Simulation summary

(11-20)-oriented Ac2S2Te surface in P-3m1, 9.7-Å-thick slab by HISS -> calculated direct band gap 3.090 eV
(11-20)-oriented YAgSe2 surface in P-3m1, 12.1-Å-thick slab by LDA -> calculated direct band gap 1.523 eV
(100)-oriented Zn5SSe2Te2 surface in I-4m2, 6.1-Å-thick slab by HISS+SOC -> calculated direct band gap 2.639 eV
Mg2TaN3 in Cmc21, (100) surface, 15.2 Å film by optB86b-vdW -> calculated direct band gap 2.884 eV
(10-10)-oriented CdHgS2 surface in R-3m, 7.1-Å-thick slab by HSEsol -> calculated direct band gap 1.162 eV
(100)-oriented BeAs2 surface in P21/c, 8.4-Å-thick slab by HSE06 -> calculated direct band gap 1.791 eV
(110)-oriented AgHS surface in Ama2, 4.3-Å-thick slab by GGA-PBEsol -> calculated direct band gap 2.269 eV
Hf3ZrS8 in R-3m, sheet, 2 layers by rev-vdW-DF2 -> calculated direct band gap 1.002 eV